Q: What does r²SCAN+rVV10 give for Ge14SbSe20 (R-3)?
A: The density of states within about 0.4 eV of the Fermi level is 0.381 states/eV per atom.